Calculated properties

| Formula | Space group | Theory | Result |
|---|---|---|---|
| quadruple perovskite CdCu3Fe4O12 | - | r2SCAN+U | interband ε2 (3 eV) 7.3; interband ε2 (5 eV) 4.0 |
| rhombohedral Al2BrSr2 | R-3m | r2SCAN+rVV10 | interband ε2 (0.5 eV) 4.7; interband ε2 (0.75 eV) 3.5; interband ε2 (1 eV) 3.0; interband ε2 (1.25 eV) 9.7; interband ε2 (1.5 eV) 12; interband ε2 (2 eV) 13 |
| Zr2Sb | C2/m | DFT (r2SCAN) | interband ε2 (3 eV) 12; interband ε2 (5 eV) 9.3 |
| orthorhombic AgAlZn2 | Pmmm | DFT (r2SCAN) | interband ε2 (3 eV) 14; interband ε2 (5 eV) 2.8 |